Task: estimate the r2SCAN+rVV10//rev-vdW-DF2 result for CH3CH(CH3)NCCH3 adsorbed on the Si-terminated CoSi2(111) surface (remark: the same calculation in rev-vdW-DF2 missed its lab check).
Answer: formation energy relative to CH4(g), NH3(g) and H2(g) 3.55 eV